Simulation summary

scandium-doped Hf0.5Zr0.5O2 in the polar Pca2_1 phase, Sc on 12.5% of cation sites with compensating V_O on 3.12% of O sites, biaxially strained (+2%) (111) film, single Hf14Zr14Sc4O62 SQS, coherent polarization reversal, O-crossing path through Pbcm (cation planes traversed) / PBEsol (remark: not checked against measurements; the polar phase is strongly distorted) / polarisation switching barrier 139.8 meV per formula unit / E_reversed − E_initial (dopants fixed in place) -4.3 meV per formula unit / spontaneous polarization Ps (half the switched charge along c) 80.8 μC cm⁻²
polar Pca2₁ Hf0.5Zr0.5O2 with anion-site N at 3.12% and charge-compensating O vacancies at 1.56% of the O sites, (111) film, -2% biaxial strain, Hf16Zr16O61N2 SQS cell, homogeneous polarization switching via the tetragonal phase / r²SCAN+rVV10 (remark: not checked against measurements; the tetragonal structure is distorted) / polarisation switching barrier 46.8 meV per formula unit / E_reversed − E_initial (dopants fixed in place) 26.6 meV per formula unit / spontaneous polarization Ps (half the switched charge along c) 51.9 μC cm⁻² / out-of-plane Ps 30.9 μC cm⁻²
Gd- and F-doped o-HfO2 (Pca2₁), Gd on 12.5% of cation sites and F on 6.25% of anion sites, zero stress, single Hf28Gd4O60F4 SQS cell, homogeneous polarization switching with polar and spacer layers interchanged / HSE06 on r²SCAN+rVV10 geometries (remark: not checked against measurements; may be too low, as this method's own top may lie elsewhere; another path to the same state is lower) / polarisation switching barrier 72.1 meV per formula unit
polar orthorhombic (Pca21) HfO2 with Y on 6.25% of the cation sites and compensating vacancies on 1.56% of the O sites, (111) film at 0% biaxial strain, one quasi-random Hf30Y2O63 cell, uniform polarization reversal with the polar and spacer layers swapping roles / LDA (remark: not checked against measurements) / polarisation switching barrier 58.7 meV per formula unit / E_reversed − E_initial (dopants fixed in place) 17.9 meV per formula unit / spontaneous polarization Ps (half the switched charge along c) 51.5 μC cm⁻²
Zn-Hf co-doped wurtzite Al0.67Sc0.33N with 2.08% Zn and 2.08% Hf on the cation sites, zero stress, one Al30Sc16HfZnN48 SQS supercell, best unconstrained minimum-energy path found for switching 48 f.u. / PBEsol (remark: not checked against measurements; its saddle is one of uniform reversal) / polarisation switching barrier 37.1 meV per formula unit